DFT results

We ran r2SCAN+rVV10 on a neutral Te vacancy in Tl2ZnSnTe4 in I-42m and found that its change in net magnetic moment per vacancy is 0.00 Bohr magnetons. We ran DFT-LDA on a neutral N vacancy in Ti2ZnN in P63/mmc and found that its change in net magnetic moment per vacancy is 0.00 Bohr magnetons.